formula & space group & system & method & enthalpy of formation [eV/atom] & measured \\
\hline
GeI$_{2}$La$_{2}$ & Pmmn, #59 & - & r2SCAN+rVV10 & -1.43 & - \\
LuMgPt & Pnma, #62 & - & r2SCAN & -1.02 & - \\
K2Ag(CN)2 & I4/mmm & - & r2SCAN & -0.14 & - \\
AlBaGeH & P3m1, #156 & - & r2SCANh & -0.66 & - \\
F$_{3}$H$_{2}$Na & P-1, #2 & - & r2SCAN+rVV10 & -2.17 & F3H2Na (phase not stated): formation enthalpy -295.2 kcal/mol, or -2.134 eV/atom (single crystal, 298 K) \\
Ag$_{2}$F$_{7}$Rb & C2/c, #15 & nonmagnetic calculation & r2SCAN & -1.62 & - \\
Ni$_{2}$PbY$_{2}$ & P4/mbm, #127 & - & r2SCAN & -0.48 & - \\
Cl$_{7}$H$_{9}$P$_{2}$ & P1, #1 & - & r2SCAN+D4 & -0.50 & - \\
B$_{2}$H$_{8}$LiNa & P3m1, #156 & - & HSE06 & -0.33 & - \\
delafossite CuLaO$_{2}$ & - & - & PBE & -2.31 & - \\
Be$_{3}$Mo & R-3m, #166 & - & PBE & -0.02 & - \\
AlCrO2(OH)2 & #156 & - & r2SCAN+rVV10 & -2.23 & - \\
SrCaPtAs & P4/nmm & - & PBE & -0.85 & - \\
Br$_{2}$Cr$_{2}$O & Fddd, #70 & - & r2SCAN+rVV10 & -1.32 & - \\
BiCs & P2$_{1}$2$_{1}$2$_{1}$, #19 & - & PBE & -0.40 & - \\
Li3LuP2 & P-3m1 & - & r2SCAN & -1.12 & - \\
BiMnNi & F-43m, #216 & - & r2SCAN & -0.11 & - \\
SrAcCuH6 & I4mm & - & r2SCANh & -0.53 & - \\
PtS$_{2}$Tl$_{2}$ & Pbam, #55 & - & r2SCANh & -0.49 & - \\
CaO$_{6}$Sr$_{2}$W & C2/m, #12 & - & r2SCAN & -3.05 & - \\
CsMn2AsS & Cmcm & - & r2SCAN & -0.97 & - \\
O$_{6}$Os$_{2}$Pb & Pnma, #62 & - & r2SCAN & -1.19 & - \\
IOTh & P4/nmm, #129 & - & r2SCAN+rVV10 & -2.58 & - \\
LiNi$_{2}$Si$_{2}$ & I4/mmm, #139 & - & r2SCAN & -0.39 & - \\
COV$_{2}$ & R-3m, #166 & nonmagnetic calculation & r2SCAN & -1.32 & - \\
AsB$_{2}$Hf$_{3}$Re$_{3}$ & P-6, #174 & - & r2SCAN & -0.67 & - \\
Mn$_{3}$Na$_{5}$O$_{8}$ & P1, #1 & - & r2SCAN+U & -1.91 & - \\
AuBi$_{3}$Sr$_{5}$ & P6$_{3}$/mcm, #193 & - & r2SCAN & -1.09 & - \\
chromous chloride (CrCl$_{2}$) & I4/mcm, #140 & - & r2SCAN+U+rVV10 & -1.12 & CrCl2 (Pnnm): formation enthalpy -94.56 kcal/mol (298 K) \\
CuAl2AsN4 & I-4 & - & r2SCANh & -0.64 & - \\
GdBeB & P63/mmc & - & r2SCAN & -0.18 & - \\
CuInGeS4 & Imma & - & r2SCAN+rVV10 & -0.49 & - \\